Simulation summary

[DFT (r2SCAN)] underdense amorphous InGaZnO₄ of density 5.24 g/cm³, Zn atom (bonded to 4 O; 2.96 Å from the defect) at interstitial H (charge -1; as H on metal; nearest metals Ga at 1.5 Å, Ga at 2.8 Å, Zn at 3.0 Å, Ga at 3.1 Å and Zn at 3.7 Å) (remark: not checked against measurements; a learned potential made the glass; usually not the lowest form at this charge; without the cell's charged background, about 0.2 eV higher per unit of positive charge; with the core hole its sign may differ): initial-state chemical shift of the Zn 1s binding energy from its mean in the defect-free film = -0.03 eV, Zn 1s BE shift (initial state only, same atom, defective minus pristine) = 0.18 eV